Simulation summary

Formula & Symmetry & System & Functional & Remark & Result \\
\hline
clean Si(001)-2×1, strained by +1.5% in its plane & - & reaction SiH2Cl2(g) → SiH2Cl* + Cl* (dissociative adsorption; the two halves go to the two atoms of one dimer) at whichever two nearby dimer atoms give the lowest path (bare Si and bare Si), 2.44 nm² cell & RPBE//r2SCAN+rVV10 & r2SCAN+rVV10 missed its lab check on barriers; a barrierless path may exist & Ea from the adsorbed state 0.19 eV; saddle-point energy relative to the separated reactants 0.31 eV; reverse barrier 1.90 eV; Ea,overall (largest energy increase from any state to a later one) 0.31 eV \\
α-quartz SiO2(0001) with 9.7 geminal silanols per nm² & - & etch step (*O)2SiF2 + CF2(g) → (*O)SiF2-CF2-*O (CF2 inserting into the Si-O back bond), 1.44 nm² cell & r2SCAN+rVV10 & charges from the smooth valence density & q_Bader(reacting O) at the TS -1.38 e; q_Bader(reacting Si) at the TS 3.23 e; q_Bader(reacting C) at the TS 1.14 e \\
elementary step AlH2(CH3)* → AlH(CH3)* + H* at the Al/Sc-terminated (111) surface of Al3Sc & - & - & r2SCAN+rVV10//rev-vdW-DF2 & this method puts whole depositions too far uphill & reaction energy E_rxn, non-interacting separate adsorbates -0.38 eV \\
bare W(110) & - & reaction Hf(MeCp)2Me(OMe) → Hf(MeCp)2(OMe)* + Me* (Hf(MeCp)2Me(OMe) = methoxo(methyl)bis(methylcyclopentadienyl)hafnium) at a full inhibitor layer of ethanol (bound by EtOH → C2H5O* + ½ H2; 6.7 per nm²), 1.48 nm² cell, gas at 10 Pa & transition-state theory on rev-vdW-DF2//r2SCAN+rVV10 & not checked against measurements; an unconfirmed saddle; the inhibitors move aside, over an unknown barrier; with estimated vibrations & log10(k/s⁻¹) from the adsorbed state at 250 °C -16.3 \\
neutral Nb atom interacting with a neutral Te atom in vacuum & - & most stable electronic state found, E = 0 for the dissociated atoms & scalar-relativistic LDA & not checked against measurements & pair interaction energy at an interatomic distance of 2.4 Å -5.076 eV \\
gas-phase dissociation AgMe → Ag + CH3 & - & - & B2GP-PLYP-D3(BJ)//ωB97X-D3(BJ) & not checked against measurements & bond dissociation energy at 0 K 1.78 eV \\
the aqueous reaction SiF2(OSiH3)2 + NH3 → SiF2(NH2)(OSiH3) + SiH3(OH) & - & undissociated molecules at 1 mol/L in pure water, no explicit solvent & PBE0-D3(BJ)/SMD//B3LYP-D4 & checked against only a few measurements & Gibbs free energy of reaction at 25 °C 39.3 kJ/mol \\
gas-phase reaction HfF4(py) → HfF4 + pyridine & - & py: pyridine & r2SCAN-D4//PBE0-D3(BJ) & not checked against measurements & ΔH_diss(298 K) of the bond 105.7 kJ/mol \\
baddeleyite-type HfO2 & - & P-on-O substitution (PO), 4e site, 3 Hf + 1 O neighbors, mean distance 2.19 Å & HSE06 & - & P–O nearest-neighbour bond length for charge +5 1.57 Å; P displacement from the ideal lattice site, charge state +5 1.33 Å; P–O nearest-neighbour bond length for charge +3 1.65 Å; P displacement from the ideal lattice site, charge state +3 1.35 Å; P–O nearest-neighbour bond length for charge +1 1.78 Å; P displacement from the ideal lattice site, charge state +1 1.35 Å \\
C6H6 on O-precovered Mo(110) (8.0 O/nm²) & - & periodic surface cell of 1.12 square nanometres & rev-vdW-DF2 & the layer rearranges into a higher form than its reference, and a lower one may exist & Bader net charge Q_ads -0.64 e; work function change upon adsorption, ΔΦ -0.55 eV; highest harmonic wavenumber of the adsorbate 3086 cm^-1 \\
gallium oxide (Ga2O3) & C2/m, No. 12 & β-gallia-type structure, axes b < c < a, β = 104°, in hydrostatic tension & r2SCAN & past the first instability in r2SCAN & Ga-O bond length (most elongated bond) at an average linear strain of 4% 2.116 Å; Ga-O bond length (most elongated bond) at an average linear strain of 4.5% 2.170 Å; Ga-O bond length (most elongated bond) at an average linear strain of 4.8% 2.209 Å \\
P21/c HfO2 with 12.5% of the cations replaced by Er, charge-balanced by O vacancies at 3.12% site concentration & - & no applied stress, one SQS realization with cell contents Hf28Er4O62 & r2SCAN+rVV10 & - & beta angle of the monoclinic unit cell 99.0 deg; cell volume normalised by the number of cation sites 34.90 Å3 \\
low-density amorphous structure of InGaZnO4 at 5.24 grams per cubic centimetre & - & In atom (bonded to 6 O; to 5 O without the defect; 2.73 Å from the defect) at interstitial H (charge -1; as a hydroxyl; nearest metals Ga at 2.6 Å, In at 2.7 Å, In at 2.7 Å, In at 2.9 Å and Zn at 3.0 Å) & r2SCAN & such values missed their lab check, which had only other elements; a learned potential made the glass; metals trap two of the electrons, and in HSE06 such forms are almost never as stable as charge +1; includes a lasting rearrangement of the glass; the sign means little, as η is near 1 & ¹¹⁵In C_Q 167 MHz; quadrupolar asymmetry parameter ηQ 0.99 \\
GeH4 adsorbed on AlN(0001), with NH2 on three in four of the top Al atoms and NH3 on the rest & - & coverage 1.00 per nm², intact & rev-vdW-DF2//r2SCAN+rVV10 & not checked against measurements; the slab has an unscreened polarization field & adsorbate binding energy Eb (more negative = stronger binding) -0.19 eV \\
perovskite-type SrTiO3 in which barium replaces 3 of the strontium atoms in 4 formula units & - & lowest arrangement found, (111) film at 0% biaxial strain, space group Pm, pseudocubic axes a ≤ b ≤ c, single domain at 0 K and fixed strain & LDA & the same calculation in r2SCAN+rVV10 missed its lab check; for one orientation of the dopants; seems to include a switch that may be irreversible; the cell is polar, so this may be a frozen ferroelectric's response; r2SCAN+rVV10 missed a lab check of how strain shifts anatase's soft mode; omits the quantum motion that keeps real SrTiO3 non-polar & out-of-plane induced polarization at 1 MV/cm (softer sense) 42.42 μC/cm²; out-of-plane energy storage density at 1 MV/cm (softer polarity) 4.36 J/cm³ \\
elementary step MoNI* → MoI* + N* over Mo/N-terminated β-Mo2N(001) & - & - & harmonic transition-state theory on rev-vdW-DF2 & this method missed its lab check on barriers; the barrier may be far too high, as the path may not begin at the reactant's lowest pose & log10(k1/s⁻¹), forward step, T = 200 °C 0.5; log10(k1/s⁻¹), forward step, T = 300 °C 2.6; log10(k1/s⁻¹), forward step, T = 400 °C 4.2; common logarithm of the rate constant of the back reaction in s⁻¹ per site, at 300 °C and unit coverages 6.6 \\